DFT results

## AlP [Pa-3]
DFT-PBEsol results
bulk modulus B0: 86 GPa
experimental value: AlP (F-43m): bulk modulus 95 GPa

## MnS2 [#58]
DFT-PBEsol results
distance from sulfur to the furthest atom in its first coordination sphere: 2.325 Å

## VCuO4 [#74], +1% uniaxial strain along [001]
PET-OMat-S (machine-learned potential) results
strain energy: 0.132 meV atom⁻¹
tension-positive uniaxial stress: 0.362 GPa

## bilayer iridate Sr3Ir2O7 [#68], +2% uniaxial strain along [100]
DFT-r2SCAN results
remark: doubtful
DOS near EF (about ±0.4 eV): 0.514 states/eV per atom

## WMoSe4, two-dimensional (2D) nanosheet
optB88-vdW results
CBM depth below vacuum: 4.00 eV

## Cr3Fe3Sn2 [#187], +1% uniaxial strain along [0001]
DFT-PBE results
net magnetization: 0.90 μB/atom

## SbBiN2O [Cc], +1.8% shear strain between [010] and [001]
DFT-PBEsol results
calculated minimum direct band gap: 0.662 eV

## NiZnInSb [#156]
DFT-PBEsol results
calculated bandgap: 0.00 eV

## rock-salt LaAs [Fm-3m], +1% uniaxial strain along [110]
optB88-vdW results
remark: without LO-TO splitting
top zone-centre optical mode: 132 cm⁻¹

## V2MnCoBi2 [R3m]
MACE-MPA-0 (machine-learned potential) results
remark: without LO-TO splitting
top zone-centre optical mode: 234 cm⁻¹

## AgBiSCl2 [#63]
SevenNet-l3i5+D3(BJ) (machine-learned potential) results
enthalpy of formation: -0.73 eV/atom

## A-type La2O3, at 9 GPa
DFT-PBEsol results
calculated bandgap: 3.75 eV
experimental value: La2O3 (P-3m1) at ambient pressure: band gap 6.0 eV (indirect, approximate)

## ThLa [#221]
DFT-r2SCAN results
remark: without LO-TO splitting
top zone-centre optical mode: 78 cm⁻¹

## FeCoPt [#44], -1% uniaxial strain along [010]
DFT-PBEsol results
DOS near EF (about ±0.2 eV): 1.119 states/eV per atom
mean magnitude of the group velocity on the Fermi surface: 2.706 10⁵ m/s
degree of spin polarisation around EF: -61.55 %
maximum spin magnetic moment on a single atom: 2.702 μ_B
strain energy: 0.395 meV atom⁻¹
tension-positive uniaxial stress: -1.053 GPa

## CsHClF [Ima2]
DFT (LDA) results
calculated minimum direct band gap: 4.896 eV

## Ti4NbN5 [#12], -1% biaxial strain in the (010) plane
DFT-r2SCAN results
DOS near EF (about ±0.2 eV): 0.404 states/eV per atom
strain energy: 3.856 meV atom⁻¹
average in-plane stress (tensile positive): -6.049 GPa

## AuAgAl [R3m]
TPSS results
DOS near EF (about ±0.2 eV): 0.279 states/eV per atom

## alpha-Ge3N4, +1% biaxial strain in the (0001) plane
DFT-PBEsol results
strain energy: 2.740 meV atom⁻¹
average in-plane stress (tensile positive): 3.599 GPa

## Si7C3 [#160]
BLYP results
Debye temperature (elastic): 707.6 K

## Nb3Mo3PtAl [#146]
SevenNet-l3i5 (machine-learned potential) results
remark: without LO-TO splitting
top zone-centre optical mode: 309 cm⁻¹

## rutile TiO2, +1.5% uniaxial strain along [001], other dimensions held
DFT-HSE06 results
calculated minimum direct band gap: 3.364 eV
experimental value: unstrained TiO2 (rutile, P42/mnm): smallest direct gap 3.2 eV

## IrCu5Al6 [#47]
DFT-PBE results
mean atomic volume: 13.5 A^3/atom

## CaS3 [#25], at 0.5 GPa
LAK results
remark: doubtful
DOS near EF (about ±0.2 eV): 0.149 states/eV per atom

## Sr3V7B2 [#194]
DFT-PBE results
enthalpy of formation: 0.49 eV/atom